Compound, Space group, Case, Functional, Computed band-gap energy [eV]
MgBi4O8, P-1, -, GW (G₀W₀@HSE06), 2.5
Pt5Pd, Cmmm, -, HSE06, 0.0
Ru2CoAl4, R-3m, -, HSE06, 0.0
RuRhCdSn, F-43m, on the lattice of RuRhZnSn, rev-vdW-DF2, 0.0
AlSc2In, Pmmm, -, HSE12s, 0.0
Rb3WO3F3, R3, -, r2SCAN, 5.0
Pd2AgSn2, P-3m1, -, AM05, 0.0
LiC2HO2, P-1, "ε_[100] = -1.5%, uniaxial", LMBJ, 4.1
MgV2S6, C2/m, ε_biax = -3% in the (001) plane, r2SCAN, 0.9
ScCa2BiO6, R3, +2.25% shear strain between [0001] and [11-20], r2SCAN, 2.8
Ra2SeF2, I4/mmm, -, MS-PBEl, 3.2
AuGaO2, R-3m, under 10 GPa pressure, PBEsol, 0.0
NbTiSi4, C2/m, -, HSE06, 0.0
In3BiTe4, I4/mmm, -, r2SCAN, 0.0
Cu2IrGa, P4/mmm, -, HSE06, 0.0
TaW2CN2, C2, at 5 GPa, TASK, 0.0
BSF, P3m1, cell parameters taken from BSeF, DD-PBE0, 5.7
SnPbGe2, Pmc21, +0.8% biaxial strain in the (001) plane, HSE06, 0.0
CsKH2S2, Pm, ε_biax = +1% in the (100) plane, HISS, 4.6
Pb4Cd2S3Se3, C2/m, "+2.25% uniaxial strain along [010], other dimensions held", mTASK, 1.4
Hf2TiSe3Te3, P3m1, at 1.5 GPa, r2SCAN+D3(BJ), 0.0
Ba2InSi3, Cm, cell parameters taken from Ba2InGa3, PBEsol, 0.0
rhombohedral alite (Ca3SiO5), -, ε_biax = -2.4% in the (10-10) plane, LDA, 3.3
IrCu8, I4/mmm, "ε_[110] = +0.75%, uniaxial", HSE06, 0.0